Simulation summary

r2SCAN+rVV10 gives a neutral Sn atom on Si's site in hydrogen-terminated Si(001)-2×1 surface with an in-plane strain of −1.5% (cell area 2.29 nm²) a Hirshfeld charge of the Sn atom (in the top atomic layer) of 0.17 e, a Hirshfeld charge of the Sn atom (in the second atomic layer) of 0.09 e, a Hirshfeld charge of the Sn atom (in the third atomic layer (between the dimer rows)) of 0.09 e, a Hirshfeld charge of the Sn atom (in the third atomic layer (under a dimer row)) of 0.08 e, a Hirshfeld charge of the Sn atom (in the fourth atomic layer (between the dimer rows)) of 0.09 e and a Hirshfeld charge of the Sn atom (in the fourth atomic layer (under a dimer row)) of 0.08 e.